Simulation summary

* NbZrCN (Pmm2): r²SCAN density 7.491 g/cm³, mean distance to the nearest neighbour 2.247 Å, lattice constant a 3.153 Å, lattice constant b 5.430 Å, lattice constant c 5.442 Å, mean distance from the Nb site to its 6 nearest neighbours 2.238 Å
* ZnPdNiIn (F-43m): r²SCAN density 9.770 g/cm³, mean distance to the nearest neighbour 2.671 Å, lattice constant a 6.169 Å, mean distance from the Zn site to its 8 nearest neighbours 2.671 Å
* Ti2Mg (I4/mmm): r²SCAN density 3.530 g/cm³, mean distance to the nearest neighbour 2.810 Å, lattice constant a 2.840 Å, lattice constant c 14.00 Å, mean distance from the Mg site to its 12 nearest neighbours 3.099 Å
* Al3SiCN3 (Pm): r²SCAN density 3.259 g/cm³, mean distance to the nearest neighbour 1.849 Å, lattice constant a 4.993 Å, lattice constant b 3.097 Å, lattice constant c 5.373 Å, β of the conventional cell 90.40 °
* ZrVSe4 (C2/m): r²SCAN+rVV10 density 5.488 g/cm³, mean distance to the nearest neighbour 2.568 Å, lattice constant a 13.74 Å, lattice constant b 3.616 Å, lattice constant c 6.254 Å, β of the conventional cell 116.9 °
* Cu3Zn5 (Cmmm): r²SCAN density 8.410 g/cm³, mean distance to the nearest neighbour 2.560 Å, lattice constant a 6.936 Å, lattice constant b 7.657 Å, lattice constant c 3.849 Å, mean distance from the Cu site to its first shell of neighbours 2.671 Å
* TiAuZn4 (P6/mmm): r²SCAN density 9.374 g/cm³, mean distance to the nearest neighbour 2.586 Å, lattice constant a 4.266 Å, lattice constant c 5.693 Å, mean distance from the Ti site to its 14 nearest neighbours 2.825 Å
* CsRbMg3SiAs4 (P2): r²SCAN density 3.678 g/cm³, mean distance to the nearest neighbour 2.757 Å, lattice constant a 6.121 Å, lattice constant b 6.115 Å, lattice constant c 8.011 Å, β of the conventional cell 111.3 °